crystal; symmetry; system; lab value; functional; remark; electron effective mass [m_0]
anatase TiO2; #141; biaxial ε_∥ = -0.8%, (100) plane; unstrained TiO2 (anatase, I41/amd): electron mass = 1 m_e (single crystal); GFN1-xTB (tight binding); doubtful; 1.04
PbTiO4; #65; biaxial ε_∥ = +2.4%, (001) plane; -; GLLB-SC; -; 0.34
LaLuF6; P2/m; -; -; GGA-PBE; -; 0.56
Mo4SeTe7; #156; +1.5% (0001) biaxial strain, out-of-plane dimension fixed; -; GGA-PBE; doubtful: the gap is so narrow that the bands may be inverted; 0.77
Sr2SeSO2; #9; biaxial ε_∥ = +3%, (001) plane; -; GGA-PBEsol; -; 0.78
LiPb2LaTi4O12; #139; -; -; AM05; doubtful; 0.61
ZrTi3O8; #65; under +3% shear between [100] and [010]; -; DFT-LDA; -; 0.90
AsCl3; -; 2D slab; -; GLLB-SC; -; 0.77
GeSc3SbS7; #156; -; -; rVV10; doubtful; 1.36
Cs2HfCl6; #225; -; -; GGA-PBEsol; doubtful; 1.82
GaB2N3; #155; -; -; rVV10; -; 0.57
LaOBiS2; #129; uniaxial strain ∥ [110]: -0.75%; -; r2SCAN+rVV10; -; 0.24
GaAlO3; #8; -; -; WC; -; 0.31
ZrSSe; -; 2D slab; -; GGA-PBE; -; 0.44
WMo3S8; Imm2; +1.6% biaxial strain in the (010) plane; -; vdW-DF-cx; -; 0.63
Sr2HfSnO6; #83; -; -; PW91; -; 0.44